Simulation summary

r²SCAN+rVV10 predicts that monoclinic C3H12BN (space group P21/c, no. 14) has a dNN(H–N) of 1.02 angstrom, a dNN(C–H) of 1.09 angstrom and a dNN(H–B) of 1.21 angstrom.
r2SCAN gives trigonal Ti8Zn2C3N3 (space group P-3m1, no. 164) a dNN(Ti–C) of 2.05 angstrom, a dNN(Ti–N) of 2.07 angstrom and a dNN(Ti–Zn) of 2.81 angstrom.
r2SCAN predicts that tetragonal V2Cr3 (space group I4/mmm, no. 139) has a Cr–Cr nearest-neighbor distance of 2.52 angstrom and a dNN(V–Cr) of 2.53 angstrom.
r2SCAN predicts that tetragonal TmFe2Ge2 (space group I4/mmm, no. 139) has a dNN(Fe–Ge) of 2.44 angstrom and a dNN(Tm–Ge) of 3.00 angstrom.
r²SCAN+U+rVV10 predicts that monoclinic RbYCo2Cl8 (space group C2/m, no. 12) has a dNN(Co–Cl) of 2.21 angstrom, a dNN(Y–Cl) of 2.62 angstrom and a dNN(Rb–Cl) of 3.31 angstrom.
r2SCAN gives monoclinic Sr4PdGa (space group C2/c, no. 15) a dNN(Sr–Pd) of 3.15 angstrom and a dNN(Sr–Ga) of 3.32 angstrom.
r²SCAN+rVV10 predicts that monoclinic K2Li2UTe4 (space group C2/m, no. 12) has a dNN(Li–Te) of 2.75 angstrom, a dNN(U–Te) of 3.06 angstrom and a dNN(K–Te) of 3.57 angstrom.
r2SCAN predicts that tetragonal ScIr3Al2 (space group P4/mmm, no. 123) has a dNN(Ir–Al) of 2.59 angstrom and a dNN(Sc–Ir) of 2.76 angstrom.
r2SCAN gives monoclinic Lu15ScO24 (space group C2, no. 5) a dNN(Sc–O) of 2.12 angstrom and a dNN(Lu–O) of 2.18 angstrom.
r2SCAN gives orthorhombic Y2Mn3Ge4 (space group Cmce, no. 64) a dNN(Mn–Ge) of 2.48 angstrom and a dNN(Y–Ge) of 3.01 angstrom.
r2SCAN predicts that tetragonal ZrCoGe (space group P4/nmm, no. 129) has a dNN(Co–Ge) of 2.43 angstrom and a dNN(Zr–Co) of 2.74 angstrom.
r2SCAN gives orthorhombic MnNi3Rh4 (space group Pmma, no. 51) a dNN(Ni–Rh) of 2.54 angstrom and a dNN(Mn–Rh) of 2.60 angstrom.
r2SCAN predicts that monoclinic SrCuGaF6 (space group C2, no. 5) has a dNN(Ga–F) of 1.88 angstrom, a dNN(Cu–F) of 2.00 angstrom and a dNN(Sr–F) of 2.43 angstrom.
r²SCAN+U gives triclinic Ca2CuIrO6 (space group P-1, no. 2) a dNN(Cu–O) of 1.92 angstrom, a dNN(Ir–O) of 1.92 angstrom and a dNN(Ca–O) of 2.30 angstrom.
r2SCAN gives TiTa14Nb (space group Cmmm) a dNN(Ta–Nb) of 2.84 angstrom, a Ta–Ta nearest-neighbor distance of 2.84 angstrom and a dNN(Ti–Ta) of 2.86 angstrom.
r2SCAN gives tetragonal BaAlGeF (space group P4/nmm, no. 129) a dNN(Al–Ge) of 2.61 angstrom and a dNN(Ba–F) of 2.63 angstrom.
r²SCAN+rVV10 predicts that monoclinic Nb2PtS6 (space group C2/m, no. 12) has a dNN(Pt–S) of 2.33 angstrom and a dNN(Nb–S) of 2.48 angstrom.
r²SCAN+rVV10 predicts that tetragonal BiSc4Te3 (space group I4/mmm, no. 139) has a dNN(Sc–Te) of 2.93 angstrom and a dNN(Bi–Sc) of 2.95 angstrom.
r²SCAN+rVV10 predicts that monoclinic C2H8N8O6Sr (space group C2/c, no. 15) has a dNN(O–H) of 0.97 angstrom, a dNN(O–N) of 1.30 angstrom, a N–N nearest-neighbor distance of 1.31 angstrom, a dNN(C–N) of 1.34 angstrom and a dNN(Sr–O) of 2.50 angstrom.
r²SCAN+rVV10 gives triclinic C10H8BrNO2 (space group P-1, no. 2) a dNN(H–N) of 1.01 angstrom, a dNN(H–O) of 1.01 angstrom, a dNN(C–H) of 1.08 angstrom, a dNN(C–O) of 1.23 angstrom, a C–C nearest-neighbor distance of 1.37 angstrom and a dNN(C–N) of 1.37 angstrom.
r²SCAN+U gives tetragonal Cs3MnF5 (space group I4/mcm, no. 140) a dNN(Mn–F) of 1.98 angstrom and a dNN(Cs–F) of 2.92 angstrom.
r2SCAN predicts that Na3Zn2PdO6 (space group C2/m) has a dNN(Pd–O) of 2.01 angstrom, a dNN(Zn–O) of 2.10 angstrom and a dNN(Na–O) of 2.32 angstrom.
r2SCAN gives tetragonal MgNbPd6 (space group P4/mmm, no. 123) a Pd–Pd nearest-neighbor distance of 2.74 angstrom, a dNN(Nb–Pd) of 2.75 angstrom and a dNN(Mg–Pd) of 2.79 angstrom.
r2SCAN gives Y2Ir3Ga (space group P63/mmc) a dNN(Ir–Ga) of 2.59 angstrom and a dNN(Y–Ir) of 2.97 angstrom.